According to bond-order (force field), sphalerite-type cadmium telluride (-2.4% uniaxial strain along [111]) has a ΔE vs. the undeformed cell of 3.092 meV atom⁻¹ and a σ_uniaxial (tensile > 0) of -1.196 GPa.
At the WC level, Tl₅Cl₄I (P4/mmm, no. 123) shows a hole eff. mass (directional harmonic avg.) of 0.775 m₀.